Computed values

* TiVZn4 [P4/mmm]: MACE-MPA-0 (machine-learned potential) volume per atom 14 Å³/atom
* ordered Ba0.5Sr0.5Te [R3m, no. 160]: r2SCAN meta-GGA volume per atom 41 Å³/atom
* TiCo [Cmcm, no. 63]: r2SCAN meta-GGA volume per atom 13 Å³/atom
* Ba2Cu2Cr2TeS5 [Pm]: DFT (PBEsol) volume per atom 21 Å³/atom